ferroelectric NbLiO3(11-20), 5.1 Å thick layer; HSE06@PBE; valence band maximum below the vacuum level: 7.51 eV